Computed values

compound  symmetry  system  method  result  experimental value
W5Mo2  Fmmm  +1.5% biaxial strain in the (100) plane  SevenNet-0 (machine-learned potential)  strain energy 5.721 meV atom⁻¹; avg. in-plane stress (+ = tension) 3.690 GPa  -
Fe3CoZr2O8  #15  -  PBE+U  atomic volume 12.5 Å^3/atom  -
ordered NbS0.5Se1.5  #156  -  PBE+D3(BJ)  atomic volume 20.6 Å^3/atom  -
Ru2Ni2CuAl5  P2/m  -  PBEsol  a 6.370 Å; b lattice parameter 3.013 Å; unit-cell parameter c 6.543 Å; density 6.856 g/cm³; mean distance to the closest neighbouring atom 2.510 Å; conventional unit-cell parameter β 92.68 °  -
MoPAs  #36  -  PBE  atomic volume 16.0 Å^3/atom  -
SnPtS4  -  sheet  PBE  CBM depth below vacuum 4.81 eV  -
Fe2GaO4  Imma  -1% biaxial strain in the (100) plane  PBEsol  net magnetization 0.08 μ_B/atom  unstrained Fe2GaO4 (spinel, Fd-3m): saturation moment per atom = 0.679 μB (quenched)
GeSn2N4  #11  -  TPSS  theoretical electronic band gap 0.62 eV  -